[DFT (r2SCAN)] BaAuGe (Imm2): magnetic moment per atom = 0.0 μ_B/atom
[r²SCAN+D4] NO3W (I4mm, no. 107): ρ_calc = 4.10 g/cc
[r²SCAN with spin-orbit coupling] Sr2BiTaO6 (C2/m): r²SCAN spin-splitting energy ΔE at the VBM = 0.000 meV, Rashba parameter at the VBM (r2SCAN) = 0.00 eV Å, CB-edge spin splitting Δ_c from r2SCAN = 0.000 meV, r2SCAN Rashba coefficient α_R at the CBM = 0.00 eV Å, r2SCAN VBM valley splitting = 0.000 meV
[phonons alone in r²SCAN, at 300 K] CaIrIn4 (Pmma): electron mean free path λ at 300 K (r2SCAN) = 16.0 nm
[DFT (PBEsol)] HgTi2Zr (P42/mmc, no. 131): volume = 18 A^3/atom
[r²SCAN+rVV10] AgFeSe2 (Pmc21, no. 26): largest local moment = 3.42 Bohr magnetons, volume magnetization μ_0M = 0.00 T, min(E_non-FM) − E_FM = -448 meV per magnetic atom
[r²SCAN+U] CrInO3 (R3c, no. 161): conduction-band effective mass = 0.42 m0
[time-dependent r²SCAN] Li2BeSiS4 (Pmn21): position of the main maximum of −Im(1/ε) in TD-DFT = 19.2 eV